First-principles data

formula, symmetry, system, experiment, functional, remark, result
GaAlWO6, P-421m, -, -, revPBE, -, hole mass (harmonic mean over directions) 1.790 m_e
monoclinic As2O8Pb3, C2, -, -, PBEsol, -, computed smallest direct gap 3.281 eV
monoclinic S4Te4VW3, Pm, -, -, r²SCAN+D3(BJ), -, density of states within about 0.4 eV of the Fermi level 0.341 states/eV per atom
cubic nickel (Ni), Fm-3m, +1.5% biaxial strain in the (001) plane, "unstrained Ni (fcc, Fm-3m): ordered moment 0.6 μB (for Ni, 0 K, neutron diffraction)", r2SCAN, -, density of states within about 0.2 eV of the Fermi level 1.337 states/eV per atom; mean Fermi velocity 3.299 10⁵ m/s; spin polarisation near the Fermi level -78.09 %; largest spin moment on one atom 0.748 μB
Hg6PAs3, R-3m, -, -, HSE03, -, computed band gap 0.00 eV
LiSbS2, R-3m, -, -, PET-OMAD-S (machine-learned potential), -, volume 19.8 Å³ per atom
trigonal C4GeSi7, P3m1, -, -, r2SCAN, -, density of states within about 0.4 eV of the Fermi level 0.187 states/eV per atom
rhombohedral NaO2Rh, R-3m, -, -, WC, doubtful, density of states within about 0.2 eV of the Fermi level 0.175 states/eV per atom
rhombohedral InO4ScZn, R3m, +1% biaxial strain in the (0001) plane, -, PBE, -, strain normal to the (0001) plane -0.818 %
trigonal Cd2SSe, P3m1, -, -, LDA, -, volume 25.7 Å³ per atom
hexagonal As4Ge3, P63, -, -, r2SCAN, -, density 4.587 g/cm³; mean distance to the nearest neighbour 2.475 Å; lattice constant a 10.43 Å; lattice constant c 3.979 Å; shortest distance from Ge to another atom 2.474 Å
trigonal CSSc2, P3m1, -0.75% biaxial strain in the (0001) plane, -, PBEsol, -, computed band gap 1.21 eV
B2 NiAl, Pm-3m, -, "C44 112.1 GPa (B2), Poisson's ratio 0.313 (298 K)", PBEsol, -, elastic constant C44 127.9 GPa; Poisson's ratio (Hill average) 0.305; longitudinal speed of sound in a polycrystal 6.783 km/s; transverse speed of sound in a polycrystal 3.592 km/s; elastic Debye temperature 525.3 K
monoclinic AlIn7N8, Pm, -, -, GFN1-xTB (tight binding), -, elastic Debye temperature 296.6 K
TaMo, Cmmm, +2.25% biaxial strain in the (100) plane, -, EAM (force field), -, "energy relative to the unstrained cell 16.91 meV/atom; mean in-plane stress, positive in tension 7.139 GPa"
orthorhombic Al4AsP3, Amm2, on the lattice of Al4P3Sb, -, WC, -, hole mass (harmonic mean over directions) 0.270 m_e